r2SCAN gives CaPd2As2 (space group I4/mmm) a L* (CIELAB colour) of 75, a CIELAB a* of 3, a yellowness (b*) of 6 and a CIE 1976 a,b chroma of 6. r2SCAN gives tetragonal Li2BaGeS4 (space group I-42m) a VBM-referenced center of mass of the occupied S 3p partial DOS of -1.66 eV.